Calculated properties

| compound | space group | case | method | remark | substitution energy [eV] |
|---|---|---|---|---|---|
| monoclinic Ga₂Al₂NP₃ | C2 | Si_N defect, on 1 of 4 sublattice sites | PBE+D3(BJ) | doubtful: it includes the strain energy of another functional's geometry | 3.4 |
| monoclinic Ga-Al compound Ga₂Al₃ | C2/m | In_Ga defect, on 1 of 12 sublattice sites | GGA-PBEsol | doubtful: it includes the strain energy of another functional's geometry | 0.5 |
| SrSnO3 | Imma | N substituting for O (3-fold site), 1 in 24 | WC | doubtful: it includes the strain energy of another functional's geometry | 4.7 |
| trigonal Hg₂STe | P3m1 | Ga_Hg defect (next to 1 S and 3 Te), on 1 of 18 sublattice sites | GGA-PBEsol | - | -0.6 |
| Pt3Zn3Ge2 | Pm | In substituting for Zn (next to 5 Pt and 1 Zn), 1 in 12 | GGA-PBE | doubtful: it includes the strain energy of another functional's geometry | 0.1 |
| chromium manganese oxide (CrMn₂O₆) | - | Fe_Cr defect in a sheet, on 1 of 4 sublattice sites | GGA-PBEsol | doubtful: it includes the strain energy of another functional's geometry | 1.9 |
| triclinic SiO₂ | P1 | Ag_Si defect (site 4 of 4), on 1 of 8 sublattice sites | MACE-MPA-0 (machine-learned potential) | - | 11.2 |
| monoclinic cobalt nickel silicide (Co₃Ni₂Si₁₀) | C2/m | Al_Co defect (site 2 of 2), on 1 of 6 sublattice sites | LDA | doubtful: it includes the strain energy of another functional's geometry | 3.5 |
| tetragonal gallium aluminum antimonide (GaAlSb₂) | P4̄m2 | Zn_Ga defect, on 1 of 8 sublattice sites | MACE-MPA-0+D3(BJ) (machine-learned potential) | - | 0.3 |
| cubic CoSbS | P2₁3 | Cl_S defect, on 1 of 16 sublattice sites | GGA-PBEsol | - | 1.0 |
| SnPt2Se6 | C2/m | Cl substituting for Se (next to 3 Pt), 1 in 18 | PET-OMAD-S (machine-learned potential) | doubtful: it includes the strain energy of another functional's geometry | 0.4 |
| tetragonal Zr-V compound ZrV₂ | I4₁/amd | Hf_Zr defect, doped at 1 in 8, biaxially strained by -1.2% in the (001) plane | LDA | doubtful: it includes the strain energy of another functional's geometry | -0.1 |